DFT results

1. amorphous indium zinc oxide with an atomic In:Zn ratio of 1:3, O atom (bonded to 4 Zn at 1.98 to 2.20 Å), sample 1, generated by quenching, no defect introduced: HSE06 on r2SCAN geometries (remark: such values missed their lab check; a learned potential made the glass) quadrupole coupling C_Q of ¹⁷O -2.31 MHz
2. amorphous InGaZnO4 of low density (5.53 g/cm³), O atom (bonded to 2 In and 1 Zn at 1.95 to 2.21 Å), defect-free, quenched sample 7: DFT-r2SCAN (remark: such values missed their lab check; a learned potential made the glass) quadrupole coupling C_Q of ¹⁷O 4.42 MHz, field-gradient asymmetry η 0.79
3. amorphous In-Ga-Zn oxide (In:Ga:Zn = 1:3:2), O atom (bonded to 1 In, 1 Ga and 1 Zn; 3.66 Å from the defect) at interstitial H (charge +1; as a hydroxyl; nearest metals Ga at 2.4 Å, In at 2.7 Å, In at 2.7 Å, Ga at 3.0 Å and Zn at 3.3 Å): LAK on r2SCAN geometries (remark: such values missed their lab check; a learned potential made the glass) quadrupole coupling C_Q of ¹⁷O 4.79 MHz
4. amorphous In-Ga-Zn-O (In:Ga:Zn = 4:2:3), O atom (bonded to 2 In, 1 Ga and 1 Zn; 3.21 Å from the defect) at an O vacancy (charge +2; the missing O was bonded to 2 In, 1 Ga and 1 Zn; nearest metals In at 2.0 Å, Zn at 2.3 Å, Ga at 2.3 Å, In at 2.7 Å and In at 3.4 Å): DFT-r2SCAN (remark: such values missed their lab check; a learned potential made the glass; the structure isn't a minimum in HSE06) quadrupole coupling C_Q of ¹⁷O 3.23 MHz, field-gradient asymmetry η 0.52
5. amorphous In-Ga-Zn-O (In:Ga:Zn = 2:1:1), O atom (bonded to 1 In, 2 Ga and 1 Zn; 3.09 Å from the defect) at interstitial H (charge +1; as a hydroxyl; nearest metals Zn at 2.3 Å, Zn at 2.3 Å, In at 2.6 Å, Ga at 2.8 Å and In at 3.0 Å): LAK on r2SCAN geometries (remark: such values missed their lab check; a learned potential made the glass) quadrupole coupling C_Q of ¹⁷O -3.17 MHz